Calculated properties

parallel-aligned 2L GaS under interlayer sliding from AbbA-BccB to AbbA-CaaC stacking, under 4 GPa of vertical compressive stress, atomic planes lettered upward, capitals mark anions; HSE06-D3(BJ) on r2SCAN+rVV10 geometries (remark: not checked against measurements); change in electrostatic potential difference across the slab (vacuum above minus vacuum below) 42.9 mV; 2D ferroelectric polarization (half the magnitude of the out-of-plane dipole change per area on switching) 0.190 pC/m
a parallel bilayer of H-WTe2 on HfS2 sliding from AbC AbA to AbC BcB stacking, sites lettered from the bottom, anions in capitals, strained to a common lattice; optB86b-vdW (remark: not checked against measurements; rough, as the gap is nearly or fully closed); change in electrostatic potential difference across the slab (vacuum above minus vacuum below) -27.4 mV; 2D ferroelectric polarization (half the magnitude of the out-of-plane dipole change per area on switching) 0.121 pC/m
a bilayer of GaSe-type Ga2SSe (S-Ga-Ga-Se from the bottom) on GaSe sliding from AbbA BaaB to AbbA CbbC stacking, sites lettered from the bottom, anions in capitals, strained to a common lattice; HSE06-D3(BJ) on r2SCAN+rVV10 geometries (remark: not checked against measurements); change in electrostatic potential difference across the slab (vacuum above minus vacuum below) 10.0 mV; 2D ferroelectric polarization (half the magnitude of the out-of-plane dipole change per area on switching) 0.044 pC/m
a bilayer of MoSSe (Se-Mo-S from the bottom) on MoSSe (S-Mo-Se from the bottom) sliding from AbA BcB to AbA CaC stacking, under a vertical pressure of 4 GPa, sites lettered from the bottom, anions in capitals; HSE06-D3(BJ) on r2SCAN+rVV10 geometries (remark: not checked against measurements); change in electrostatic potential difference across the slab (vacuum above minus vacuum below) 152.7 mV; 2D ferroelectric polarization (half the magnitude of the out-of-plane dipole change per area on switching) 0.676 pC/m